Simulation summary

Calculations on the (100) surface plane of MoGeSi (Pmn21, orthorhombic) (6.7 Å thick) with DFT (LDA) yield a mean nearest-neighbor separation of 2.485 Å, an extent of the slab's atomic coordinates along the surface normal of 5.230 Å and a minimum atomic pair distance r_min of 2.436 Å.